{"formula": "Si DB backed by three C atoms near the 4H-SiC(0001)/Al2O3 interface", "case": "0.9 Å into the 4H-SiC from interface 1, the Si face, (0001), of 4H-SiC against Al2O3, total charge 0, reaction: Si• + H2 → Si-H + H", "xc": "r2SCAN+rVV10", "remark": "one path at one site in one model; the H2 is bound to the site; the same calculation in HSE06 missed its lab check", "energy of the initial state relative to the neutral dangling bond alone and H2 in the gas [eV]": 0.76, "reaction energy from separated reactants to separated products [eV]": 0.87}